Crystal; Symmetry; Case; Method; Remark; Theoretical band gap E_g [eV]; observed
Mg3Al2P4; C2/c; at 1.5 GPa; DD-PBE0; -; 1.81; -
ZnSe; R-3m; -; HSE06+D3(BJ); -; 2.86; ZnSe (phase not stated): band gap = 2.83 eV (10 K)
ordered Sn₁.₅Ge₃.₅Pb; #8; -; HSE06; -; 0.00; -
GeS₂; #137; under uniaxial strain of +1% in the [001] direction; TASK; -; 2.27; unstrained GeS2 (phase not stated): band gap = 3.4 eV
C₉H₃Cl₂NO₂S; #15; -; rVV10; -; 2.55; -
C₄H₂₀Cl₆Ir₂O₆; #2; under uniaxial strain of -1.5% in the [100] direction; HSE12; -; 4.23; -
Mg₂CuGaSe₄; #40; -; ωB97X; -; 5.60; -
ordered GeS₀.₄Se₀.₄Te₀.₂; #160; -; HSE06; -; 0.58; -
ordered In₀.₈Ga₀.₂Sb; #82; -; HSE06; -; 0.34; In0.8Ga0.2Sb (alloy, F-43m): band gap = 0.23 eV (polycrystal, 300 K, electrical and optical)
La4Pd3Li; Pmm2; on the lattice of La4Au3Li; r²SCAN; -; 0.00; -
Li₅HF₄; #166; (0001)-plane biaxial strain: +4.5%; DD-RSH-CAM; doubtful: the k-mesh, or the interpolation on it, may be too coarse; 8.98; -
WPt₃Se₈; #12; -; r²SCAN+rVV10; -; 0.00; -
MoSe2; C2/m; +2.25% biaxial strain in the (100) plane; rVV10; -; 0.00; unstrained MoSe2 (layer-type, P63/mmc): band gap = 1.1 eV
Cs₂NaZnF₆; #225; (111)-plane biaxial strain: -0.5%; HSE06; -; 0.00; -
Gd₂CuO₄; #139; -2.4% [100] uniaxial strain, lateral dimensions fixed; HSE06; -; 0.00; unstrained Gd2CuO4 (I4/mmm): optical gap = 1.36 eV
Pb₄Hg₃S₆Se; #160; in the Cd₄Hg₃S₆Se lattice; HSE06; -; 0.52; -
V₃N; #187; in the Mn₃N lattice; HLE17; -; 0.00; unstrained V3N (phase not stated): band gap = 0 eV (metallic, no gap)
VFeIr₂; #47; -; AM05; -; 0.00; -
η-Cu₂In; #194; -; rVV10; -; 0.00; -
rutile SnO₂; #136; +2.25% shear deformation between [110] and [001]; HSE06; doubtful: two programs disagree under PBEsol; 2.90; unstrained SnO2 (P42/mnm): band gap = 3.6 eV (bulk)
MoCo3Pt4; I4/mmm; -; r²SCAN; -; 0.00; -
Fr₂PtF₆; #225; -; MN12-SX; -; 5.42; -
ordered Cd₂Ge₀.₅Si₀.₅O₄; #10; (010)-plane biaxial strain: +2.4%; MGGAC; -; 1.34; -
MgZnSi; #194; -; HSEsol; -; 0.00; -